* Mg₂S₄SeZn₃(001) surface (space group I4̄m2), top layer half a plane of Zn, then S, Zn, S and Mg: DFT-r2SCAN computed band gap at the surface 2.96 eV
* NaY(PO4)F (space group C2/m), (001) surface, ending in half a plane of Na2O2 over PO: DFT-r2SCAN computed band gap at the surface 5.14 eV
* Mg3ZnO4 (space group R-3m), (01-12) surface, ending in half a plane of O over half a plane of Mg, half a plane of O and MgZn: DFT-r2SCAN computed band gap at the surface 1.96 eV
* Br₉Cs₃Y₂(101̄1) surface (space group R3̄c), top layer Br (out of CsBr₂), then Br, CsBr (out of CsBr₂) and Y: r²SCAN+rVV10 computed band gap at the surface 4.35 eV
* AlAuTe₂(010) surface (space group Ibam), top layer Te, then AuAl: r²SCAN+rVV10 computed band gap at the surface 1.08 eV
* calcite-type BO₃V(011̄8) surface, top layer O, then VBO: r²SCAN+U computed band gap at the surface 0.96 eV
* β-BaP₂Zn₂(101) surface, top layer half a plane of Ba, then Zn: DFT-r2SCAN computed band gap at the surface 0.14 eV
* F₄SnSr(001) surface (space group P4/nmm), top layer Sn, then 2 F: r²SCAN+rVV10 computed band gap at the surface 3.68 eV
* C₉H₇BrCuN₃O₂(103) surface (space group P1̄), top layer 2 H, then CuH: r²SCAN+rVV10 computed band gap at the surface 1.18 eV
* Ba₂S₃Zn(100) surface (space group Pnma), top layer half a plane of Ba, then S: r²SCAN+rVV10 computed band gap at the surface 2.20 eV
* GdBiO4 (space group C2/c), (010) surface, ending in 2 O over Gd: DFT-r2SCAN computed band gap at the surface 1.19 eV
* Al₂As₆Sr₅(110) surface (space group Pbam), top layer Al, then As: r²SCAN+rVV10 computed band gap at the surface 0.00 eV
* CHKN2 (space group P212121), (011) surface, ending in H over H and N: r²SCAN+rVV10 computed band gap at the surface 3.97 eV
* K2PdSe2 (space group Immm), (010) surface, ending in Se over K2Pd: r²SCAN+rVV10 computed band gap at the surface 0.24 eV
* O₁₂S₃Y₂(0001) surface (space group R3̄c), top layer Y, then 3 O: DFT-r2SCAN computed band gap at the surface 4.02 eV
* TiV2O4 (space group Fd-3m), (100) surface, ending in half a plane of V2O4 over Ti: r²SCAN+U computed band gap at the surface 1.12 eV
* melilite-type Ge₂OS₆Sr₂Zn(100) surface, top layer S, then Sr: DFT-r2SCAN computed band gap at the surface 2.06 eV
* Bi₃GaS₆(010) surface (space group Cmc2₁), top layer 2 S, then S: r²SCAN+rVV10 computed band gap at the surface 1.27 eV
* tetragonal CsPb2Cl5 (space group I4/mcm), (102) surface, ending in Pb over 2 Cl: r²SCAN+rVV10 computed band gap at the surface 4.21 eV
* CdHg₂S₂Se(110) surface (space group Cmc2₁), top layer HgCdSeS, then Hg₂S₂: r²SCAN+rVV10 computed band gap at the surface 0.25 eV
* CaTaO2N (space group Pmc21), (110) surface, ending in O (out of Ca2ON) over Ta, ON, Ca2N (out of Ca2ON) and O: DFT-r2SCAN computed band gap at the surface 2.01 eV
* Mg2PdF8 (space group C2/m), (021) surface, ending in F over MgF2: DFT-r2SCAN computed band gap at the surface 1.75 eV
* Ba₂InIrO₆(001) surface (space group C2/m), top layer half a plane of In, then O: DFT-r2SCAN computed band gap at the surface 0.12 eV
* Bi₂S₃(201̄) surface (space group C2/m), top layer S, then S and 2 Bi: r²SCAN+rVV10 computed band gap at the surface 0.89 eV
* CrPS₄(001) surface (space group C2/m), top layer 2 S, then S: r²SCAN+rVV10 computed band gap at the surface 1.34 eV
* příbramite (CuSbSe2) (space group Pnma), (100) surface, ending in 2 Se over Sb: r²SCAN+rVV10 computed band gap at the surface 0.19 eV
* Rb2AgNbS4 (space group Fddd), (011) surface, ending in Rb over S: r²SCAN+rVV10 computed band gap at the surface 2.47 eV
* SnGeO3 (space group R-3), (0001) surface, ending in Sn over 3 O: r²SCAN+rVV10 computed band gap at the surface 2.24 eV
* C₂₀H₂₈CoNa₂O₂₆(110) surface (space group P1̄), top layer HO₃, then CH₅O: r²SCAN+U+rVV10 computed band gap at the surface 2.02 eV
* LaN₅Si₃(010) surface (space group P2₁2₁2₁), top layer N, then Si: DFT-r2SCAN computed band gap at the surface 2.66 eV
* Er₂O₄Sr(001) surface (space group Pnma), top layer O, then O and Sr: DFT-r2SCAN (remark: 4f levels left out) computed band gap at the surface 3.51 eV
* Mg3V2O8 (space group Cmce), (010) surface, ending in half a plane of MgO2 over VO2: DFT-r2SCAN computed band gap at the surface 2.72 eV